{"formula": "trigonal Pa(SO4)2I", "sg": "P-3m1, #164", "xc": "r²SCAN", "mean atomic volume [Å³ per atom]": 16.8}
{"formula": "orthorhombic NaZnSiO3(OH)", "sg": "P212121, #19", "xc": "r²SCAN", "band gap pressure coefficient [meV/GPa]": 33.7, "calculated band gap volume deformation potential [eV]": -2.46, "calculated derivative of the smallest direct gap with respect to ln V [eV]": -2.46, "K [GPa]": 72.8}
{"formula": "rhombohedral Hf3TiS8", "sg": "R-3m, #166", "xc": "HSE", "calculated E_g [eV]": 1.39}
{"formula": "orthorhombic MoMn2B4", "sg": "Immm, #71", "xc": "r²SCAN", "ΔE_f [eV/atom]": -0.45}
{"formula": "rhombohedral BaSrF4", "sg": "R-3m, #166", "xc": "r2SCAN+SOC", "valence-band spin splitting [meV]": 0.00, "valence-band spin-splitting coefficient α [eV Å]": 0.00, "conduction band spin-splitting energy [meV]": 0.00, "CB spin-splitting coefficient α [eV Å]": 0.00}
{"formula": "Mg4SnN4", "sg": "P-1", "xc": "r2SCAN shifted to the HSE06 gap", "calculated energy difference ΔE (absorption onset minus band gap) [eV]": 0.08, "photon energy hν at the 10 per micron onset of direct absorption [eV]": 3.22, "589 nm absorption coefficient due to k-conserving transitions [per μm]": 3.3, "η_max of an ideal 0.5 μm thick solar cell (direct transitions only) [%]": 25.4}
{"formula": "rhombohedral MnSeS", "sg": "R3m, #160", "xc": "r2SCAN+rVV10 shifted to the HSE06 gap", "zero-frequency electronic refractive index": 4.09, "high-frequency dielectric constant ε_∞": 16.7, "optical constant n at 589 nm": 4.01, "Δn(λ → ∞)": 1.195, "birefringence value (Δn) at λ = 589 nm": 0.946, "photon energy hν at the 1 per micron onset of direct absorption [eV]": 0.89}
{"formula": "cubic perovskite rubidium calcium fluoride", "xc": "r²SCAN", "mean Rb Bader volume [Å^3]": 26.2, "mean Ca Bader volume [Å^3]": 11.2, "mean F Bader volume [Å^3]": 16.9}
{"formula": "tetragonal Nb2CoPt", "sg": "P4/mmm, #123", "xc": "r²SCAN", "electronic density of states N(E_F) with SO coupling [per eV per atom]": 0.77, "cohesive energy with SOC [eV/atom]": 5.99}
{"formula": "monoclinic BaSrAs4", "sg": "Pm, #6", "xc": "r2SCAN+rVV10", "occupation n_5p per Ba atom": 6.0, "occupied Ba 5p band centre relative to E_F [eV]": -13.69, "occupation n_4s per As atom": 1.8, "occupied As 4s band centre relative to E_F [eV]": -10.84, "occupation n_4p per As atom": 3.8, "occupied As 4p band centre relative to E_F [eV]": -3.01}
{"formula": "Y2Ir5B4", "sg": "Fmmm", "xc": "r²SCAN", "interband part of Im ε(ω) at a photon energy of 3 eV": 13, "interband part of Im ε(ω) at a photon energy of 5 eV": 9.1}
{"formula": "Fe5Ni4Cu", "sg": "P-1", "xc": "r²SCAN", "Fermi-level density of states [per eV per atom]": 0.65}
{"formula": "trigonal PbHgNpBr6", "sg": "P-31c, #163", "xc": "r2SCAN+rVV10 shifted to the HSE06 gap", "ordinary-ray index of refraction at a wavelength of 589 nm": 2.08, "n (E ∥ c, λ = 589 nm)": 1.96}
{"formula": "Fe3OF5", "sg": "Cmmm", "xc": "HSE", "calculated E_g [eV]": 1.59}
{"formula": "orthorhombic La4CuSi3", "sg": "Pmm2, #25", "xc": "r²SCAN", "principal EFG component V_zz at the Cu site [×10²¹ V/m²]": 6.24, "quadrupole asymmetry parameter for copper": 0.61, "magnitude of the Cu quadrupole coupling constant [MHz]": 33.2, "highest nuclear quadrupole resonance frequency of copper [MHz]": 17.6}
{"formula": "Ca3Pd4Ge4", "sg": "I-43m", "xc": "r²SCAN", "unscreened Drude ħω_p [eV]": 3.66, "lowest plasmon frequency [eV]": 12.75, "localised surface plasmon Q factor (−ε_1/ε_2) for 633 nm light": 0.13, "solar absorptance at zero transmittance [%]": 45, "visible light transmittance of a 10 nm film [%]": 32, "mean imaginary dielectric constant ε₂ due to interband transitions at wavelengths of 800 to 2500 nm": 25}
{"formula": "orthorhombic KRhU2S4", "sg": "Cmcm, #63", "xc": "r²SCAN", "electronic density of states N(E_F) with SO coupling [per eV per atom]": 0.48}
{"formula": "monoclinic Cs2Sn2Te2Se", "sg": "C2/m, #12", "xc": "r2SCAN+rVV10 shifted to the HSE06 gap", "zero-frequency electronic refractive index": 3.05, "high-frequency dielectric constant ε_∞": 9.33, "optical constant n at 589 nm": 3.26, "Δn(λ → ∞)": 0.410, "birefringence value (Δn) at λ = 589 nm": 2.128, "photon energy hν at the 1 per micron onset of direct absorption [eV]": 0.89}
{"formula": "orthorhombic lanthanum cuprate (La2CuO4)", "sg": "Cmce, #64", "xc": "r2SCAN+U", "mean La Bader volume [Å^3]": 18.1, "mean Cu Bader volume [Å^3]": 8.4, "mean O Bader volume [Å^3]": 12.8}
{"formula": "monoclinic TlCdZnCl5", "sg": "C2/c, #15", "xc": "r2SCAN+rVV10", "calculated E_g^dir [eV]": 3.83, "calculated band gap in the presence of spin-orbit coupling [eV]": 3.82}
{"formula": "orthorhombic KPu2Cl7", "sg": "Cmmm, #65", "xc": "r2SCAN+rVV10", "energy above the convex hull [meV per atom]": 91, "cohesive energy [eV/atom]": 4.15, "density [g/cm³]": 4.02, "ΔE_f with SOC [eV/atom]": -2.380}
{"formula": "Heusler YbPd2Sn", "xc": "r²SCAN", "reflectance at a wavelength of 450 nm [%]": 34, "reflectance at a wavelength of 550 nm [%]": 60, "reflectance at a wavelength of 633 nm [%]": 65, "reflectance at a wavelength of 650 nm [%]": 65}
{"formula": "Cs3GdF6", "sg": "I4/m", "xc": "r²SCAN", "conduction-band density-of-states effective mass [m_0]": 0.35, "conduction-band effective DOS at room temperature [per cm³]": 5.2e+18, "energy of the next same-spin conduction band above the lowest conduction band [eV]": 0.15, "energy of the opposite-spin conduction band minimum above the CBM [eV]": 0.05, "effective mass of a hole (m*_h) [m_0]": 9.1, "density of states effective mass of holes [m_0]": 23}
{"formula": "Ti2RhSi2", "sg": "P4/mbm", "xc": "r²SCAN", "bulk modulus B_0 [GPa]": 182}